Calculations on Co2In2Ir2MnTi (P-4m2, tetragonal) with r2SCAN yield a volume of 14.9 Å³/atom.
With r2SCAN, we obtain for Ag3BaLa2 (P4/mmm, tetragonal) a volume of 29.7 Å³/atom.